{"compound": "Cs2RbGaF6", "space_group": "Fm-3m", "method": "evGW0@r²SCAN", "calculated band gap [eV]": 10.6}
{"compound": "Rh3Ag2Sb", "space_group": "P-3m1", "system": "(0001) in-plane biaxial strain of -2.4%", "method": "LDA", "calculated band gap [eV]": 0.0}
{"compound": "Pb3SnS4", "space_group": "R-3m", "system": "under 2 GPa pressure", "method": "HSE", "calculated band gap [eV]": 0.4}
{"compound": "L12 Pt3Fe", "space_group": "Pm-3m", "method": "r²SCAN+rVV10", "calculated band gap [eV]": 0.0}
{"compound": "MoAl", "space_group": "P63/mmc", "method": "HSE", "calculated band gap [eV]": 0.0}
{"compound": "In2PAs", "space_group": "P3m1", "system": "(0001) in-plane biaxial strain of +2.4%", "method": "HSE", "calculated band gap [eV]": 0.5}
{"compound": "Mg2ZnO3", "space_group": "P-3m1", "method": "LDA", "calculated band gap [eV]": 3.4}
{"compound": "AlSCl", "space_group": "P-1", "method": "vdW-DF-cx", "calculated band gap [eV]": 4.0}